Computed values

TiTaS<sub>4</sub> [C2/m] was studied in r²SCAN+rVV10, where its calculated electronic band gap equals 0.00 eV.